Simulation summary

[DFT-PBEsol] Sn3HfO6 (space group P4/mmm): hole eff. mass (directional harmonic avg.) = 0.399 m₀